First-principles data

ordered Hg₀.₅Zn₀.₅SiAs₁.₅P₀.₅ (#7) by r2SCANh -> theoretical smallest direct gap 1.51 eV, theoretical fundamental gap including spin–orbit effects 1.46 eV, ρ_calc 5.47 g/cm^3, formation energy ΔE_cp relative to the most competing phases 42 meV/atom